Computed values

[r2SCAN+rVV10] a-SiO₂ (4.1 OH/nm²), band of the torsion of OH bonded to Si (one mode per cell) at the reacting site before the step O-H* + O-Hf(C5H5)(NMe2)2* → (O)2Hf(C5H5)(NMe2)* + HNMe2 (earlier: HfCp(NMe2)3 binds at O-H and loses NMe2 as HNMe2), A_cell = 1.5 nm² (remark: not checked against measurements; one small patch, and a learned potential made the glass): absolute IR intensity A per cell (E-field perpendicular to the surface) = 1.0 km/mol
[rev-vdW-DF2] otherwise H-passivated Si(001)-(2×1) surface, band of the antisymmetric deformation of SiH3 bonded to Ge (2 modes per cell) at the reacting site after the step SiH3Cl(g) → SiH3* + Cl* (at the two atoms of one dimer (bare Ge and bare Ge)), A_cell = 2.4 nm² (remark: not checked against measurements; the product may have lower forms): absolute IR intensity A per cell (E-field perpendicular to the surface) = 2.4 km/mol